Computed values

PBEsol predicts that Ga3Al3B2Sb8 [R3m] (remark: without LO-TO splitting) has a highest zone-center phonon frequency of 561 cm-1. rVV10 predicts that rhombohedral Cl1 F1 I1 Sc1 [R3m, no. 160] has a bulk modulus of 37 GPa. HSE06 gives tetragonal Ag1 Cs1 Po1 [P4/nmm, no. 129] (+3% biaxial strain in the (001) plane) a computed band gap of 1.1 eV. r2SCAN+D3(BJ)-ATM predicts that ScPd4InGa2 [P4/mmm] has a formation energy of -0.7 eV/atom. r2SCAN+rVV10 predicts that orthorhombic S2 Se2 Te1 Zn5 [Imm2, no. 44] (remark: doubtful) has a hole mass (harmonic mean over directions) of 0.346 m_e. PET-MAD-S 1.6 (machine-learned potential) predicts that tetragonal Bi1 P1 Y2 [P4/nmm, no. 129] has a volume of 30 Å³/atom. LDA predicts that hexagonal AgCu2Sn2 intermetallic [P-6m2, no. 187] has an elastic constant C33 of 183.2 GPa, an elastic constant C44 of 8.16 GPa and a Poisson's ratio (Hill average) of 0.441. SCAN predicts that trigonal Pd2Tl3 intermetallic [P-3m1, no. 164] (remark: doubtful: it includes the strain energy of another functional's geometry) has a formation energy of -0.2 eV/atom.